Computed values

monoclinic HfO2 in P21/c, La on Hf's site next to W on Hf's site, charge -2, spin 3/2, about C1 symmetry, nucleus: W with 6 O at 2.03 to 2.20 Å, part of the defect and with the most spin
functional: PBEsol on HSE06 geometries
N↑ − N↓ in the atom's Voronoi cell: 2.033 electrons